Computed values

r²SCAN predicts that intermetallic RhPdPtSn in #47 has an EFG tensor eigenvalue Vzz for Pt of -13.9 ×10²¹ V/m² and an asymmetry parameter η of the Pt EFG tensor of 0.13.
r2SCAN+U gives LiMn₃(HSeO₃)₆(SeO₃)₂ in #148 (for T = 300 K) an upper cut-off frequency enclosing 90% of the integrated spectral thermal conductivity κ(ω) for 100 nm grains of 236 1/cm.
r²SCAN gives NdScNpO6 in P-31c (remark: 4f levels left out) a ΔEf with SOC of -3.500 eV per atom.
r²SCAN predicts that intermetallic Y₂RhPt in #38 has an EFG tensor eigenvalue Vzz for Pt of 16.9 ×10²¹ V/m² and an asymmetry parameter η of the Pt EFG tensor of 0.04.
r²SCAN gives the 197Au Mössbauer spectrum of samarium gold oxide (Sm₃AuO₆) in #2 an Au quadrupole splitting of 1.55 mm/s, an EFG tensor eigenvalue Vzz for Au of 14.1 ×10²¹ V/m² and an asymmetry parameter η of the Au EFG tensor of 0.47.
r²SCAN predicts that strontium silver titanium sulfide (SrAg₂TiS₄) in #23 has a polaronic electron mass of 1.3 m_0.
r2SCAN with spin–orbit coupling gives LaCoN in P42/mmc a mL(La) with spins along the c direction of -0.017 μ_B and a μ_orb of La (spins ∥ a) of -0.011 μ_B.
r²SCAN gives amorphous Sc1O1.29N0.14 on GaN (remark: a learned potential made the glass) a density of the dielectric of 3.642 g/cm3 and an insulator's high-frequency relative permittivity ε∞ of 4.440.
r²SCAN predicts that V3Mn2Al3 in Immm has a spin-wave stiffness of 2400 meV Å² and an exchange stiffness coefficient of 34 pJ/m.
r²SCAN gives Ga2Al2Sb2O9 in Pbam (at 300 K) an upper cut-off frequency enclosing 50% of the integrated spectral thermal conductivity κ(ω) for 100 nm grains of 98 1/cm.
r2SCAN with HSE06 band edges predicts that Ge on B's site in BiB3O6 in Pca21 (site 4a at 0.0 0.82 0.08, in the growth that favours it most) has a ΔHf (EF = E_VBM + Eg/2) of 1.43 eV.
r2SCAN+rVV10 with HSE06 band edges gives Pca21 HfO2(100) on R-3m Ge4As2Te7(0001) (remark: this method missed its lab check) a conduction-band edge of HfO₂ above that of Ge₄As₂Te₇ of 2.53 eV.
r2SCAN+U gives calcium yttrium titanium oxide (Ca₃YTi₄O₁₂) in #6 an rms displacement of Ti along the a axis at 298 K of 0.061 Å, a root-mean-square displacement of titanium atoms along b at 298 K of 0.057 Å, a r.m.s. amplitude of thermal vibration of Ti along the c-axis at T = 298 K of 0.062 Å, an rms displacement of O along the a axis at 298 K of 0.076 Å, a root-mean-square displacement of oxygen atoms along b at 298 K of 0.077 Å and a r.m.s. amplitude of thermal vibration of O along the c-axis at T = 298 K of 0.076 Å.
r2SCAN+rVV10 gives Fd-3m Si(111) on I4/mmm Bi2O2Se(101) a work of interfacial separation of 1.81 J/m².
r²SCAN predicts that the 189Os Mössbauer spectrum of intermetallic Pa₂Os₂In in #127 has an eQV_zz(Os) of 16.20 mm/s, an EFG tensor eigenvalue Vzz for Os of 22.7 ×10²¹ V/m² and an asymmetry parameter η of the Os EFG tensor of 0.44.
r2SCAN+rVV10 predicts that Te₆₉Se₁₈Ge₈In₅ glass has a formation energy per atom (E_form) of 0.003 eV per atom.